Computed values

Task: estimate the SG4 result for CNbSnZr in #164.
Answer: DOS near E_F (about ±0.2 eV) 0.389 states/eV per atom

Q: What does DFT-LDA give for AgAlPdZr in #119 (lattice parameters set to ZrRhPdAl values)?
A: The DOS near E_F (about ±0.2 eV) is 0.463 states/eV per atom and the average Fermi velocity is 3.357 10⁵ m/s.